Calculated properties

ωB97M-V//ωB97X-D3(BJ) predicts that the gas-phase dissociative electron attachment e⁻ + SiF3(hfac) → SiF3 + hfac⁻ (hfac: hexafluoroacetylacetonato) (remark: not checked against measurements) has a thermochemical onset at 0 K of 0.71 eV.
HSE06 predicts that a vacant O site in monoclinic ZrO2 (charge -1, spin 1/2, on the O site with 4 Zr at a mean 2.21 Å, about C1 symmetry, nucleus: O with 4 Zr at 2.13 to 2.30 Å, 3.94 Å from the atom with the most spin) has a ¹⁷O A-tensor eigenvalue of smallest magnitude of 1.08 MHz, an oxygen-17 hyperfine interaction tensor eigenvalue with the middle absolute value of 1.28 MHz, a ¹⁷O A-tensor eigenvalue of largest magnitude of -9.27 MHz and an A_iso^core(¹⁷O) of 2.05 MHz.
r2SCAN+rVV10 gives butanethiol adsorbed on Ta(110) (clean surface) (1.23 nm² supercell) a molecular adsorption energy (negative if bound) of -2.08 eV.
transition-state theory on r2SCAN+rVV10 predicts that the reaction [C4H10O3Si]H* + Ru(EtCp)2 → [C4H10O3Si]Ru(EtCp)* + EtCpH (Ru(EtCp)2 = bis(ethylcyclopentadienyl)ruthenium) at a full inhibitor layer of butyltrihydroxysilane (bound by Si(nBu)(OH)3 + NH2* → SiC4H11O3* + NH3; 3.4 per nm²), less one molecule per cell, on amorphous Si3N4 with 4.3 NH2 and 4.3 NH per nm² (1.16 nm² cell, gas at 10 Pa) (remark: not checked against measurements; its edge-sharing tetrahedra may be unusually reactive; one patch of a glass that a learned potential made; the product can fall back, so it assumes a further step that takes 1 s; the reference layer relaxed to a lower form; the slab has a lower form; with estimated vibrations) has a base-10 logarithm of the per-site net rate in s⁻¹ at 150 °C, assuming no competing reactions of -15.8, a base-10 logarithm of the per-site net rate in s⁻¹ at 250 °C, assuming no competing reactions of -14.3 and a base-10 logarithm of the per-site net rate in s⁻¹ at 350 °C, assuming no competing reactions of -11.4.